* CCHCHC on the (10-15) surface of ruthenium: r²SCAN+rVV10//rev-vdW-DF2 (remark: the same calculation in rev-vdW-DF2 missed its lab check) E_form using CH4 gas and H2 gas as references 3.52 eV
* Si monovacancy near the SiO2/Si(001) interface (model 3), d = 3.3 Å into Si from interface 2, 4 bonded Si neighbours: HSE06 (remark: one site in one model; the defect moves or rebonds away from this site; a nearby site is lower; a lower state of another sort isn't counted; this method missed its lab check; includes rebonding) configuration coordinate displacement ΔQ for the +1/-2 transition 7.7 amu^½ Å
* C vacancy near the SiO2-covered polar faces of 4H-SiC, z = 3.1 Å on the 4H-SiC side of interface 2 (C-face (000-1) 4H-SiC against SiO2), bonded to 4 Si atoms: HISS (remark: one site in one model; the carrier is trapped on other atoms nearby; the same calculation in HSE06 missed its lab check) (+1/0) charge transition level above the VBM of 4H-SiC 1.82 eV, (0/-1) charge transition level above the VBM of 4H-SiC 2.96 eV
* Cu2O(100) with a bridging OH density of 5.6 nm⁻², as a model of the native oxide on Cu, reaction O-H* + HfCpCl3 → O-Hf(C5H5)Cl2* + HCl (HfCpCl3 = trichloro(cyclopentadienyl)hafnium), 1.43 nm² supercell, gas pressure 10 Pa: transition-state theory on HSE06-D3(BJ)//r²SCAN+rVV10 (remark: r2SCAN+rVV10 missed its lab check on sticking probabilities; includes a rearrangement of the surface) log10 of net reaction events per site per second at 150 °C, disregarding competing reactions 4.1, log10 of net reaction events per site per second at 250 °C, disregarding competing reactions 4.1, log10 of net reaction events per site per second at 350 °C, disregarding competing reactions 4.0, log10 of net reaction events per site per second at 450 °C, disregarding competing reactions 3.8
* Σ17 (334)[1-10] symmetric tilt grain boundary in bcc Nb: PBEsol + Landauer transport (remark: the same calculation in r2SCAN missed its lab check) resistance–area product (RA) 0.512 fΩ m², R̄ 49.3 %, area-normalized Landauer conductance 0.9619 ×10¹⁵ S/m²
* Al(CH3)* on Ni(111), slab cell with a surface area of 0.85 nm²: optB88-vdW//rev-vdW-DF2 (remark: not checked against measurements) mean energy of formation per adsorbate from Al(s), CH4(g) and H2(g) at 1.2 per nm² -1.07 eV, mean energy of formation per adsorbate from Al(s), CH4(g) and H2(g) at 3.5 per nm² -1.10 eV, mean energy of formation per adsorbate from Al(s), CH4(g) and H2(g) at 4.7 per nm² -1.11 eV, mean energy of formation per adsorbate from Al(s), CH4(g) and H2(g) at 5.9 per nm² -1.13 eV, mean energy of formation per adsorbate from Al(s), CH4(g) and H2(g) at 7.1 per nm² -1.11 eV, mean energy of formation per adsorbate from Al(s), CH4(g) and H2(g) at 8.3 per nm² -1.07 eV
* gas-phase EI fragmentation TaCl4(O2CH) + e⁻ → [TaCl3(O2CH)]⁺ + Cl + 2e⁻: r²SCAN-D4//ωB97X-D3(BJ) (remark: not checked against measurements) thermochemical threshold Eth(0 K) 10.90 eV
* second transition state in the aqueous cleavage of the Si-N bond of Si(NH2)3-N(SiH3)2 (a cluster model of silicon nitride) by H3PO4 with H3O⁺, 3 further explicit waters, etchant at 1 mol/L, its parts already together, associative path; at this point: H transfer: ωB97M-V/SMD//B3LYP-D4 Wiberg bond index of the Si–N bond to the leaving group 0.76, charge of the central Si in Knizia's intrinsic atomic orbital scheme 1.76 e, q_IAO(leaving N) -1.33 e
* amorphous InGaZnO_x (In/Ga/Zn molar ratio 4/1/1), O vacancy (charge +1; the missing O was bonded to 4 In; nearest metals In at 2.2 Å, In at 2.2 Å, In at 2.3 Å, In at 2.7 Å and In at 3.8 Å): HSE06 (remark: not checked against measurements; a learned potential made the glass; it may ionize in a larger cell) energy relative to the average of the two neighboring charge states (positive if this form is never stable) 1.21 eV
* Al6Re (Cmcm, No. 63), Al_i defect: r2SCAN (remark: not checked against measurements) activation volume of migration along the c axis 3.6 Å3, effective attempt frequency from the Vineyard formula, c direction 1.8 THz, unstable-mode frequency (magnitude) at the saddle point for diffusion along [001] 2.5 THz
* reaction Rh(C2H4)2(acac)* + O* → Rh(C2H4)2* + CH3C(O)2CHC(CH3)O* on Rh(211), acac: acetylacetonate: harmonic transition-state theory on rev-vdW-DF2 (remark: this method missed its lab check on barriers; only an estimate, as no saddle converged) log10 of the forward rate constant in site⁻¹ s⁻¹ at 200 °C and unit coverages 8.2, log10 of the forward rate constant in site⁻¹ s⁻¹ at 300 °C and unit coverages 9.1, log10 of the forward rate constant in site⁻¹ s⁻¹ at 400 °C and unit coverages 9.8
* amorphous InGaZnO_x (In/Ga/Zn molar ratio 5/1/6), In atom (bonded to 6 O at 2.12 to 2.41 Å), quenched, defect-free, sample ID 4: LAK on r²SCAN geometries (remark: such values missed their lab check, which had only other elements; a learned potential made the glass) quadrupole coupling constant C_Q of ¹¹⁵In -132 MHz
* non-crystalline InGaZnO4, In atom (neighbours O at 2.06, 2.19, 2.20 and 2.20 Å; nearest metal Zn at 3.00 Å; 2.22 Å from the defect) with the most spin in its sphere at an O vacancy (charge +1; the missing O was bonded to 1 In and 3 Zn; nearest metals Zn at 1.9 Å, Zn at 2.0 Å, In at 2.2 Å, Zn at 2.4 Å and Ga at 3.4 Å): HSE06 on r²SCAN geometries (remark: not checked against measurements; a learned potential made the glass; it may ionize in a larger cell; this method's Ga and In couplings were 30 to 70% too small in two measured radicals; the isotropic part lacks core polarization; this form is never the stable one in HSE06) Fermi contact term for ¹¹⁵In 5236 MHz, ¹¹⁵In A-tensor principal value (smallest by absolute value) 5181 MHz, middle eigenvalue of the In-115 hyperfine matrix (ordered by magnitude) 5184 MHz, A_max(¹¹⁵In) (hyperfine principal value of largest magnitude) 5344 MHz
* gas-phase reaction Zn(iPr)2 + HF → Zn(iPr)F + C3H8: ωB97M-V//PBE0-D3(BJ) (remark: not checked against measurements; the barrier from the reactants' complex may be much higher) single-step enthalpy of the transition state relative to separated reactants at 298 K 31.1 kJ mol⁻¹, activation Gibbs energy ΔG‡ at 298 K and 1 bar for a single step, with separated reactants as the zero of energy 71 kJ mol⁻¹, activation Gibbs energy ΔG‡ at 500 K and 1 bar for a single step, with separated reactants as the zero of energy 100 kJ mol⁻¹, activation Gibbs energy ΔG‡ at 700 K and 1 bar for a single step, with separated reactants as the zero of energy 129 kJ mol⁻¹
* gas-phase dissociative electron attachment e⁻ + MoCp(CO)2(NO) → MoCp(CO)2⁻ + NO: PBE0-D3(BJ)//ωB97X-D3(BJ) (remark: not checked against measurements) thermochemical threshold Eth(0 K) 1.87 eV
* RuAl (Pm-3m, No. 221), Pt_Ru defect: r2SCAN q_Bader(Pt) -2.30 e, local magnetic moment on Pt 0.0 μ_B, relaxation volume 1.0 Å3, minimum Pt-Al distance 2.63 Å, minimum Pt-Ru distance 2.97 Å